Simulation summary

With r2SCAN meta-GGA, we obtain for a Ga₁₃Nb₅(110) slab [Cmmm] an E_surf of 1.78 J/m².
With r2SCAN meta-GGA, we obtain for a Rh₃NdSb₂(100) slab [C2/m] an E_surf of 1.14 J/m².
With r2SCAN meta-GGA, we obtain for a Nb₃Sc₂Ge₃(100) slab [Amm2] an E_surf of 1.83 J/m².
Calculations on a Lu₂CaO₄(131) slab [Cmcm] with r2SCAN meta-GGA yield an E_surf of 1.30 J/m².